First-principles data

zinc-blende germanium carbide (F-43m), boron-for-carbon substitution, 1 in 16 by r2SCAN => length of lattice vector a 4.588 angstrom, mean dopant–neighbour distance over the 4 closest atoms 2.009 angstrom, change in cell volume per atom 1.102 %
ordered AlP0.6Sb0.4 (I-4m2) by PBEsol => length of lattice vector a 4.064 angstrom, lattice constant c 28.68 angstrom